When ordered Cu$_2$Si$_{0.5}$Ge$_{0.5}$Te$_3$ [Cm, #8] is calculated with PET-OMat-S (machine-learned potential), the bulk modulus is 51 GPa.
We ran r2SCAN meta-GGA on Ag$_2$SSiTe$_3$Zn [Cm, #8] and found that its density is 5.489 g/cm³, its mean distance to the nearest neighbour is 2.431 Å, its lattice constant a is 8.204 Å, its lattice constant b is 8.416 Å, its lattice constant c is 7.514 Å and its β of the conventional cell is 122.4 °.
When In$_4$PbS$_3$ [I4/mmm, #139] is calculated with HSE06 hybrid DFT (remark: without LO-TO splitting), the highest zone-center phonon frequency is 208 cm⁻¹.
We ran r2SCAN+SOC on ordered PbSnSe$_{0.5}$Te$_{1.5}$ [R3m, #160] ((0001) in-plane biaxial strain of +1%, no out-of-plane cell relaxation) and found that its energy relative to the unstrained cell is 1.749 meV/atom and its mean in-plane stress, positive in tension is 0.851 GPa.
We ran DFT (PBEsol) on AlIr$_2$Mo [P4/mmm, #123] and found that its elastic constant C13 is 201.2 GPa, its elastic constant C33 is 428.7 GPa, its elastic constant C44 is 200.6 GPa, its Poisson's ratio (Hill average) is 0.251, its longitudinal speed of sound in a polycrystal is 5.872 km/s and its transverse speed of sound in a polycrystal is 3.384 km/s.
When Ga$_2$InZn [R-3m, #166] (cell parameters taken from InGa$_2$Al) is calculated with DFT (PBEsol), the computed band gap is 0.00 eV.
We ran r2SCAN+SOC on Al$_2$CuMo [Pmmm, #47] and found that its density of states within about 0.2 eV of the Fermi level is 0.503 states/eV per atom and its mean Fermi velocity is 5.385 10⁵ m/s.
We ran HISS on ordered HgS$_{0.8}$Te$_{0.2}$ [I-4m2, #119] and found that its computed smallest direct gap is 0.315 eV and its hole mass (harmonic mean over directions) is 0.112 m_e.